With r2SCAN+rVV10, we obtain for the etch step (*Ge)(*GeH)2Ge• + SF4(g) → (*Ge)(*GeH)2GeF + SF3(g) (the dangling bond taking F from SF4) on Ge(110) with a monolayer of H (one on each outermost Ge atom) (supercell cross-section 1.36 nm²) (remark: its k-points omit Γ, so the gap may be too wide) a highest occupied level of the slab (before the step, relative to vacuum) of -4.88 eV and a lowest unoccupied level of the slab (before the step, relative to vacuum) of -4.07 eV.
With r2SCAN+rVV10, we obtain for the etch step (*N)2(*NH)SiF + HF(g) + H2O(g) → (*N)2SiF2···*NH2 + H2O(g) (HF adding across the Si-N back bond (to *NH), with H2O as the proton's relay; biaxially strained by -4%) on β-Si₃N₄(0001) with NH₂ and NH coverages of 6.0 and 6.0 nm⁻² (supercell cross-section 1.38 nm²) a highest occupied level of the slab (before the step, relative to vacuum) of -4.30 eV and a lowest unoccupied level of the slab (before the step, relative to vacuum) of -0.59 eV.
Calculations on the reaction N-H* + SiH3(NiPr2) → N-SiH3* + HNiPr2 (first ligand exchange) on aminated monoclinic HfO2(001), with 3.8 bridging NH2 and 3.8 bridging OH per nm² (slab area 1.06 nm² per cell) with r2SCAN+rVV10 yield a highest occupied level of the slab (after the step, with any gaseous product gone, relative to vacuum) of -6.03 eV, a lowest unoccupied level of the slab (after the step, with any gaseous product gone, relative to vacuum) of -2.35 eV and a change in the cell's outward dipole (after the step, with any gaseous product gone, from the surface before the step) of -0.31 e Å.
With r2SCAN+rVV10, we obtain for the reaction Si-H* + Sn(iPr)(NMe2)3 → Si-Sn(iPr)(NMe2)2* + HNMe2 (ligand exchange on a hydrogen-ended surface) on 2×1-reconstructed Si(100) surface with each dimer atom capped by a single hydrogen atom (slab area 1.18 nm² per cell) (remark: its k-points omit Γ, so the gap may be too wide) a highest occupied level of the slab (before the step, relative to vacuum) of -5.26 eV, a lowest unoccupied level of the slab (before the step, relative to vacuum) of -3.56 eV and a highest occupied level of the slab (after the step, with any gaseous product gone, relative to vacuum) of -4.63 eV.
Calculations on the etch step (*Si)SiCl3 + *Ge-Cl → *Si-*Ge + SiCl4(g), where the two that stay were already bonded before the step (SiCl4 leaving, with a neighbour's Cl; once the site has reacted with 2 HCl) on (2×1)-reconstructed Si₀.₅Ge₀.₅(100) surface with each dimer atom terminated by one chlorine atom (reactant geometry at the Si center: r(Si-Cl) = 2.04, 2.04, 2.04 Å, r(Si-Si) = 2.38 Å, the 2.38 Å bond dissociates, in-plane cell area 1.22 nm²) with r2SCAN+rVV10 (remark: includes the strain of a crowded layer; its k-points omit Γ, so the gap may be too wide; one random arrangement of the alloy) yield a highest occupied level of the slab (before the step, relative to vacuum) of -6.26 eV and a lowest unoccupied level of the slab (before the step, relative to vacuum) of -4.59 eV.
With r2SCAN+rVV10, we obtain for a neutral N atom on Si's site in H-terminated Si(001)-(2×1) under −3.0% biaxial strain (slab area 2.22 nm² per cell) (remark: includes a rearrangement of the surface; its k-points omit Γ, so the gap may be too wide; the dopant has lost some of that site's bonds) a highest occupied level of the slab (with N in the second atomic layer, relative to vacuum) of -4.48 eV and a lowest unoccupied level of the slab (with N in the second atomic layer, relative to vacuum) of -3.75 eV.
Calculations on the reaction O-SiH3* + MeNH2 → O-SiH2(NHMe)* + H2 (co-reactant's ligand exchange; following O-H* + SiH3(NiPr2) → O-SiH3* + HNiPr2; the grafted Si is bonded to one O of the surface) on α-cristobalite SiO₂(101) slab with 4.9 single Si–OH groups per square nanometer of surface (slab area 1.63 nm² per cell) with r2SCAN+rVV10 yield a highest occupied level of the slab (before the step, relative to vacuum) of -8.12 eV, a lowest unoccupied level of the slab (before the step, relative to vacuum) of -1.52 eV and a change in the cell's outward dipole (at the transition state, from the surface before the step) of 0.52 e Å.
Calculations on the etch step SOCl2(g) → Cl (on 3 Y) + SOCl (on 1 O and 1 Y) (SOCl2 breaking its S-Cl bond) on bare bixbyite Y2O3(111) (1.94 nm² cell) with r2SCAN+rVV10 yield a highest occupied level of the slab (before the step, relative to vacuum) of -5.71 eV, a lowest unoccupied level of the slab (before the step, relative to vacuum) of -2.22 eV and a change in the cell's outward dipole (with the products adsorbed, from the surface before the step) of -0.35 e Å.